crystal	system	method	remark	defect-induced band-edge shift in cation plane 1 (referenced to EF) [eV]	defect-induced band-edge shift in cation plane 2 (referenced to EF) [eV]	defect-induced band-edge shift in cation plane 3 (referenced to EF) [eV]	defect-induced band-edge shift in cation plane 4 (referenced to EF) [eV]	defect-induced band-edge shift in cation plane 5 (referenced to EF) [eV]	defect-induced band-edge shift in cation plane 6 (referenced to EF) [eV]
a shorted capacitor of polar (Pca21) Hf0.5Zr0.5O2 (001) between Ti-ended TiN(111) electrodes	8 cation planes thick, ordered alloy, rock-salt TiN strained to fit the film, abrupt single-domain model, polarization counted from cubic fluorite, polarized from bottom to top, with one added O atom in the bottom electrode, one per 79 Å², neutral cell, planes counted from the interface that the polarization points away from	r²SCAN+rVV10	not checked against measurements; an electrode reconstructed; the defect may be spread over several sites; the film became distorted at an interface	0.00	0.07	0.05	0.04	0.02	0.01